Calculated properties

r²SCAN+SOC run on TiTa4C5 (R-3m), vanadium substituting for tantalum (site 2 of 2), on 1 of 16 sublattice sites finished: substitutional energy = 0.39 eV
HSE run on K2Sn2S5 (C2/c), Se substituting for S (site 1 of 3), 1 in 20 finished: substitutional energy = 0.00 eV
PET-MAD-S 1.6 (machine-learned potential) run on Ga2Mo2C (P6_3/mmc), zinc substituting for molybdenum (ZnMo), on 1 of 16 sublattice sites finished: substitutional energy = 1.33 eV
MACE-MPA-0 (machine-learned potential) run on GaNi4Zr (F-43m), cadmium substituting for gallium (CdGa), on 1 of 4 sublattice sites finished: substitutional energy = 0.49 eV
TM run on MnSe (Amm2), Sb substituting for Se (5-fold site), 1 in 12 (remark: doubtful: it includes the strain energy of another functional's geometry) finished: substitutional energy = 1.89 eV
r²SCAN run on Nb2Pd9In (P4/mmm), Zn substituting for Pd (site 4 of 4), 1 in 18 finished: substitutional energy = 0.84 eV
r²SCAN run on W3B2 (P4/mbm), phosphorus substituting for boron (PB), on 1 of 12 sublattice sites finished: substitutional energy = 1.62 eV
r²SCAN+D3(BJ)-ATM run on InZn2PN4 (Pmn2_1), mercury substituting for indium (HgIn), on 1 of 4 sublattice sites (remark: doubtful: it includes the strain energy of another functional's geometry) finished: substitutional energy = 3.50 eV
HSE run on Ga4Cu3PdY2 (C222), zinc substituting for gallium (ZnGa) (site 3 of 3), on 1 of 12 sublattice sites finished: substitutional energy = 0.66 eV
r²SCAN run on Ta3Nb3Co7 (R3m), W substituting for Ta (16-fold site), 1 in 12 finished: substitutional energy = 0.62 eV
GGA-PBEsol run on Ni3B (P1), copper substituting for nickel (CuNi) (next to 3 B and 10 Ni), on 1 of 24 sublattice sites finished: substitutional energy = 0.38 eV
MS1 run on Hf2CSn (R-3m), vanadium substituting for hafnium, on 1 of 14 sublattice sites (remark: doubtful: it includes the strain energy of another functional's geometry) finished: substitutional energy = 1.23 eV